1. gaseous NH2F⁻, doublet, in loosely held pieces, anion of: fluoroamine: ωB97X-D3(BJ) highest Hirshfeld spin population on one H atom 0.05, Hirshfeld spin population on the F atom 0.01
2. free pair of neutral calcium and rubidium atoms, lowest-energy electronic solution found, vs. two non-interacting atoms: scalar-relativistic r²SCAN (remark: not checked against measurements) interaction energy (0.25 Å apart) 8040.9 eV, interaction energy (0.3 Å apart) 5267.4 eV, interaction energy (0.35 Å apart) 3663.6 eV, interaction energy (0.4 Å apart) 2595.9 eV, interaction energy (0.45 Å apart) 1833.7 eV, interaction energy (0.5 Å apart) 1334.5 eV
3. gas-phase ion-pair formation e⁻ + PhNHMe → Ph⁻ + NHMe⁺ (rearranged) + e⁻, parent molecule: N-methylaniline: CCSD(T)//ωB97X-D3(BJ) (remark: not checked against measurements) thermochemical threshold energy at 0 K 9.11 eV
4. amorphous SiO2 with 4.1 OH per nm², band of the symmetric Si-Cl stretch of Cl bonded to Si (mixed with the skeletal bend at SiH bonded to two Cl and O; one mode per cell) at the reacting site before the step O-SiHCl2* + H2O → O-SiHCl(OH)* + HCl (earlier: SiHCl3 binds at O-H and loses Cl as HCl), 1.5 nm² cell: rev-vdW-DF2 (remark: not checked against measurements; one small patch, and a learned potential made the glass; less sure, as it couples to atoms that were held) infrared intensity (per cell, field normal to the surface) 0.0 km/mol